Crystal	Symmetry	Functional	Remark	Total-energy difference E − E_I-43d [meV per atom]
Si3P4	#176	LDA	doubtful: it includes the strain energy of another functional's geometry	59.65
γ-Si3N4	Fd-3m	PET-OMAD-S (machine-learned potential)	-	-7.14
β-Ge3N4	P63/m	PET-MAD-S 1.6 (machine-learned potential)	-	-61.08